Simulation summary

Compound; System; Theory; Remark; Thermochemical threshold at 0 K [eV]
gas-phase dissociative ionization e⁻ + Mo(vtms)(CO)5 → Mo(vtms)(CO)4 + CO⁺ + 2 e⁻; vtms: vinyltrimethylsilane; PBE0-D3(BJ)//ωB97X-D3(BJ); "not checked against measurements; a structure keeps a stray imaginary mode"; 15.30